| Crystal | Symmetry | Functional | Result |
|---|---|---|---|
| Li1 Rb1 S2 Zn1 | I-4m2 | r2SCAN | magnitude of the Li quadrupole coupling constant 0.033 MHz; highest nuclear quadrupole resonance frequency of lithium 0.017 MHz; Zn-site Vzz 2.05 ×10²¹ V/m²; electric field gradient asymmetry η at the zinc nucleus 0.00; magnitude of the Zn quadrupole coupling constant 6.05 MHz; highest nuclear quadrupole resonance frequency of zinc 1.81 MHz |
| Ga1 Ni1 O6 Te1 | P-31c | r2SCAN+U | magnitude of the O quadrupole coupling constant 6.38 MHz; highest nuclear quadrupole resonance frequency of oxygen 1.71 MHz |
| B12 H12 I1 Rb3 | R-3m | r2SCAN | magnitude of the I quadrupole coupling constant 47.3 MHz; highest nuclear quadrupole resonance frequency of iodine 14.2 MHz |
| Ga3 Hf3 Ti2 | P6_3/mcm | r2SCAN | magnitude of the Ti quadrupole coupling constant 12.6 MHz; highest nuclear quadrupole resonance frequency of titanium 2.70 MHz; Ga-site Vzz 5.92 ×10²¹ V/m²; electric field gradient asymmetry η at the gallium nucleus 0.13; magnitude of the Ga quadrupole coupling constant 24.5 MHz; highest nuclear quadrupole resonance frequency of gallium 12.3 MHz |
| SrCu4Sb2 | P42/mnm | r2SCAN | magnitude of the Cu quadrupole coupling constant 3.57 MHz; highest nuclear quadrupole resonance frequency of copper 1.85 MHz; Sb-site Vzz -27.1 ×10²¹ V/m²; electric field gradient asymmetry η at the antimony nucleus 0.57; magnitude of the Sb quadrupole coupling constant 356 MHz; highest nuclear quadrupole resonance frequency of antimony 101 MHz |
| Cr1 Ge1 Se4 | C2/m | r2SCAN+rVV10 | magnitude of the Ge quadrupole coupling constant 2.38 MHz; highest nuclear quadrupole resonance frequency of germanium 0.395 MHz |
| Au8 Ca2 Ga1 Zn3 | C222 | r2SCAN | magnitude of the Ga quadrupole coupling constant 5.04 MHz; highest nuclear quadrupole resonance frequency of gallium 2.52 MHz |
| Cu1 Mo2 O8 Sb1 | C2/c | r2SCAN | magnitude of the Mo quadrupole coupling constant 5.22 MHz; highest nuclear quadrupole resonance frequency of molybdenum 1.45 MHz; Sb-site Vzz -34.9 ×10²¹ V/m²; electric field gradient asymmetry η at the antimony nucleus 0.34; magnitude of the Sb quadrupole coupling constant 459 MHz; highest nuclear quadrupole resonance frequency of antimony 135 MHz |
| H6 Rb2 Zr1 | Ama2 | r2SCAN | magnitude of the Zr quadrupole coupling constant 23.1 MHz; highest nuclear quadrupole resonance frequency of zirconium 6.15 MHz |
| Au1 N1 Nb2 V1 | P4/mmm | r2SCAN | magnitude of the V quadrupole coupling constant 7.63 MHz; highest nuclear quadrupole resonance frequency of vanadium 1.63 MHz; N-site Vzz 1.17 ×10²¹ V/m²; electric field gradient asymmetry η at the nitrogen nucleus 0.00; magnitude of the N quadrupole coupling constant 0.576 MHz; highest nuclear quadrupole resonance frequency of nitrogen 0.432 MHz |
| N8 Nb3 Sc3 Ti1 | R-3m | r2SCAN | magnitude of the Ti quadrupole coupling constant 7.92 MHz; highest nuclear quadrupole resonance frequency of titanium 1.70 MHz; Nb-site Vzz 1.88 ×10²¹ V/m²; electric field gradient asymmetry η at the niobium nucleus 0.46; magnitude of the Nb quadrupole coupling constant 14.6 MHz; highest nuclear quadrupole resonance frequency of niobium 2.39 MHz |
| Ba1 Rh1 Sr1 Zn1 | R3m | r2SCAN+rVV10 | magnitude of the Zn quadrupole coupling constant 23.6 MHz; highest nuclear quadrupole resonance frequency of zinc 7.08 MHz |
| Ga1 K2 Na1 P2 | Ibam | r2SCAN+rVV10 | magnitude of the Na quadrupole coupling constant 3.06 MHz; highest nuclear quadrupole resonance frequency of sodium 1.57 MHz; Ga-site Vzz -0.094 ×10²¹ V/m²; electric field gradient asymmetry η at the gallium nucleus 0.77; magnitude of the Ga quadrupole coupling constant 0.391 MHz; highest nuclear quadrupole resonance frequency of gallium 0.214 MHz |
| SrAu6Ga2 | C2/m | r2SCAN | magnitude of the Ga quadrupole coupling constant 10.7 MHz; highest nuclear quadrupole resonance frequency of gallium 5.35 MHz |
| Cr1 Mg1 Mn3 O8 | Cm | r2SCAN+U | magnitude of the Cr quadrupole coupling constant 8.19 MHz; highest nuclear quadrupole resonance frequency of chromium 4.35 MHz |
| C16H22Cl2N2O6PdS2 | P-1 | r2SCAN+rVV10 | magnitude of the S quadrupole coupling constant 34.9 MHz; highest nuclear quadrupole resonance frequency of sulfur 17.9 MHz; Cl-site Vzz 18.7 ×10²¹ V/m²; electric field gradient asymmetry η at the chlorine nucleus 0.12; magnitude of the Cl quadrupole coupling constant 37.0 MHz; highest nuclear quadrupole resonance frequency of chlorine 18.5 MHz |
| K2 S2 Te1 Ti1 | Cmcm | r2SCAN+rVV10 | magnitude of the Ti quadrupole coupling constant 22.8 MHz; highest nuclear quadrupole resonance frequency of titanium 4.81 MHz; Te-site Vzz 4.06 ×10²¹ V/m²; electric field gradient asymmetry η at the tellurium nucleus 0.18; S-site Vzz 1.41 ×10²¹ V/m²; electric field gradient asymmetry η at the sulfur nucleus 0.59 |
| RbLiCl2 | Cmcm | r2SCAN+rVV10 | magnitude of the Li quadrupole coupling constant 0.036 MHz; highest nuclear quadrupole resonance frequency of lithium 0.018 MHz |
| SrPdGa | Pbcm | r2SCAN | magnitude of the Pd quadrupole coupling constant 158 MHz; highest nuclear quadrupole resonance frequency of palladium 46.8 MHz; Ga-site Vzz -6.47 ×10²¹ V/m²; electric field gradient asymmetry η at the gallium nucleus 0.29; magnitude of the Ga quadrupole coupling constant 26.7 MHz; highest nuclear quadrupole resonance frequency of gallium 13.6 MHz |
| Ba1 Hf1 Se3 | C222_1 | r2SCAN+rVV10 | magnitude of the Hf quadrupole coupling constant 1079 MHz; highest nuclear quadrupole resonance frequency of hafnium 231 MHz |
| ScZnSn | P63/mmc | r2SCAN | magnitude of the Zn quadrupole coupling constant 8.42 MHz; highest nuclear quadrupole resonance frequency of zinc 2.53 MHz; Sn-site Vzz 2.74 ×10²¹ V/m²; electric field gradient asymmetry η at the tin nucleus 0.00 |
| Ca2 Ge3 Pd1 | P6/mmm | r2SCAN | magnitude of the Ge quadrupole coupling constant 24.7 MHz; highest nuclear quadrupole resonance frequency of germanium 3.99 MHz |
| N6 Sc3 Ta1 Ti2 | C2/m | r2SCAN | magnitude of the Ta quadrupole coupling constant 144 MHz; highest nuclear quadrupole resonance frequency of tantalum 30.9 MHz |
| Nb1 Ta3 Ti1 | C2/m | r2SCAN | magnitude of the Nb quadrupole coupling constant 10.6 MHz; highest nuclear quadrupole resonance frequency of niobium 1.71 MHz |